CH3C(CH2)NH2 adsorbed on Ni-terminated δ-Ni2Si(100) (axes b < a < c)
functional: RPBE//rev-vdW-DF2
remark: the same calculation in rev-vdW-DF2 missed its lab check on binding energies
harmonic free energy of adsorption at 10 Pa and 200 °C: 0.59 eV
harmonic free energy of adsorption at 10 Pa and 300 °C: 0.88 eV
harmonic free energy of adsorption at 10 Pa and 400 °C: 1.16 eV

p(2×2) asymmetric-dimer structure of clean Si(100), reaction Ge2H6 → GeH3* + GeH3*, at a gas pressure of 10 Pa, in a 1.18 nm² simulation cell
functional: transition-state theory on r2SCAN+rVV10
remark: this method missed its lab check on sticking probabilities; a lower path may exist; with estimated vibrations
log10 of the attempt frequency for reaction from the adsorbed state in s⁻¹ at 250 °C: 14.0
log10 of the first-order rate constant for reaction of the adsorbed species, in s⁻¹, at 250 °C: 6.6

amorphous InGaZnO4 quenched at 270 K/ps, In atom (bonded to 5 O; 3.87 Å from the defect) at an O vacancy holding two H (charge 0; as two H on metals; the missing O was bonded to 2 In, 1 Ga and 1 Zn; nearest metals Ga at 1.8 Å, In at 2.2 Å, In at 2.3 Å, Zn at 2.3 Å and In at 3.6 Å)
functional: r²SCAN
remark: not checked against measurements; a learned potential made the glass; with the core hole its sign may differ
initial-state In 1s binding energy relative to the average for indium in the defect-free film: -0.08 eV
initial-state indium 1s core-electron binding energy minus that of the same atom without the defect: -0.01 eV

tantalum disilicide in P6_222, point defect W_{Si}
functional: RPBE + defect scattering theory
remark: not checked against measurements
isotropic average of the dilute-limit defect resistivity per at.%: 73.2 μΩ cm per at.%